Simulation summary

- gaseous NHMe, name: methylaminyl radical: ωB97X-D3(BJ) zero-point energy EZP 1.341 eV, lowest harmonic vibrational frequency 264 1/cm, highest harmonic frequency 3432 1/cm
- gas-phase dissociative attachment (e + Sc(OH)₃ → OH⁻ + Sc(OH)₂): PBE0-D3(BJ)//ωB97X-D3(BJ) (remark: not checked against measurements) thermodynamic threshold energy at 0 K 3.68 eV